First-principles data

1. TaAg2Al3 (P4mm): SOGGA11 average DOS within approximately ±0.2 eV of the Fermi level 0.452 states/eV per atom